Calculated properties

1. HfI4 + Si2Cl6 → Hf(SiCl3)I3 + SiCl3I (silylation, gas phase): ωB97X-D3(BJ) length of the newly formed Si–I bond in the second product 2.39 Å, BO_Mayer(Si–I) of the new bond in product 2 1.24, Hirshfeld charge on Si in the second product 0.29 e